DFT results

When Pt$_2$HfSe$_6$ (#164) is calculated with rSCAN, the density of states N(E) averaged over approximately E$_F$ ± 0.2 eV is 0.102 states/eV per atom.

We ran DFT-LDA on SiSn (Cm) (-1.5% biaxial strain in the (001) plane) and found that its density of states N(E) averaged over approximately E$_F$ ± 0.2 eV is 0.070 states/eV per atom.

We ran WC on ordered PtGe$_{0.5}$Si$_{0.5}$ (#123) and found that its density of states N(E) averaged over approximately E$_F$ ± 0.2 eV is 0.498 states/eV per atom and its ⟨v$_F$⟩ is 6.262 10⁵ m/s.

We ran r2SCAN meta-GGA on ordered ScTa$_{0.5}$Nb$_{0.5}$Ag$_2$ (#25) and found that its density of states N(E) averaged over approximately E$_F$ ± 0.2 eV is 1.094 states/eV per atom.

We ran DFT-LDA on CoPdCu (P3m1) and found that its density of states N(E) averaged over approximately E$_F$ ± 0.2 eV is 1.086 states/eV per atom, its ⟨v$_F$⟩ is 3.045 10⁵ m/s, its degree of spin polarisation around E$_F$ is -65.83 % and its highest spin magnetic moment among all atomic sites is 1.753 μ_B.

We ran PW91 on Ga$_6$GdNa (#123) ((110) biaxial strain, ε = -4.5%) and found that its density of states N(E) averaged over approximately E$_F$ ± 0.2 eV is 0.458 states/eV per atom, its degree of spin polarisation around E$_F$ is -7.99 % and its highest spin magnetic moment among all atomic sites is 6.972 μ_B.

We ran rev-vdW-DF2 on MoReS$_3$Se (#156) and found that its density of states N(E) averaged over approximately E$_F$ ± 0.2 eV is 0.532 states/eV per atom, its degree of spin polarisation around E$_F$ is 12.61 % and its highest spin magnetic moment among all atomic sites is 0.366 μ_B.

We ran DFT (PBEsol) on Ni3Cd3S4 (Pm) (remark: doubtful) and found that its density of states N(E) averaged over approximately E$_F$ ± 0.2 eV is 0.282 states/eV per atom.

When NbNiSi (F-43m) (at 4.5 GPa) is calculated with revTPSS, the density of states N(E) averaged over approximately E$_F$ ± 0.2 eV is 0.850 states/eV per atom and the ⟨v$_F$⟩ is 3.355 10⁵ m/s.

We ran DFT (PBEsol) on Y3In2Ga3 (P-6m2) and found that its density of states N(E) averaged over approximately E$_F$ ± 0.2 eV is 0.873 states/eV per atom.

When Ti$_2$TaHfSi$_4$ (#6) is calculated with DFT (PBEsol), the density of states N(E) averaged over approximately E$_F$ ± 0.2 eV is 0.450 states/eV per atom.

When AlB2-type NbB$_2$ (#191) is calculated with DFT-LDA, the density of states N(E) averaged over approximately E$_F$ ± 0.2 eV is 0.333 states/eV per atom and the ⟨v$_F$⟩ is 8.325 10⁵ m/s.